formula; symmetry; theory; average volume per atom [Å^3/atom]
orthorhombic In2Ga2NAs3; Pmm2; PET-OMat-S (machine-learned potential); 22.8